Calculated properties

formula; space group; system; method; result; experiment
Mn2 O5 Sr2; Pbam, #55; -; r2SCAN+U; "modulus of rigidity 81 GPa; Young modulus 199 GPa"; -
Ga2 S4 Zn1; P-42m, #111; -; GGA-PBEsol; "theoretical density 3.90 g/cm3; decomposition energy (negative if stable) 7 meV atom⁻¹"; Ga2 S4 Zn1 (phase not stated): density 3.8 g/cm³ (defect chalcopyrite structure uncertain)
Al3 In1 O6; R3, #146; -; r2SCAN meta-GGA; magnetic moment 0.00 μ_B/atom; -
Mg2SiO4; Fd-3m; (110) surface; r2SCAN meta-GGA; surface energy per unit area 1.94 J m-2; -
Sb4 Si1; P-3m1, #164; -; r2SCAN+rVV10; formation energy 0.06 eV/atom; -
Ba1 Br1 Na1 Po1; P4/nmm, #129; -; r2SCAN meta-GGA; magnetic moment 0.00 μ_B/atom; -
Co3 Ru1 Sc2; R-3m, #166; -; r2SCAN meta-GGA; average volume per atom 14.5 Å³ per atom; -
Ba1 Bi1 F1 S2; Pmn21, #31; -; r2SCAN+rVV10; K_0 42 GPa; -
Mg1 O5 Sb1 Sc1; P21/c, #14; -; r2SCAN+rVV10; average volume per atom 10.9 Å³ per atom; -
C1 Mo4; P21/c, #14; -; r2SCAN meta-GGA; formation energy 0.06 eV/atom; -
GdAlO3 perovskite; Pnma, #62; -; r2SCAN meta-GGA; "maximum local magnetic moment 6.86 Bohr magnetons; saturation magnetization 0.00 T; min(E_non-FM) − E_FM -2 meV per magnetic atom"; ordered moment 6.1 μB (for Gd, below 0.83 of the Néel temperature, neutron diffraction)
Mn2Rh2S5; P3m1; -; r2SCAN+U; formation energy -0.81 eV/atom; -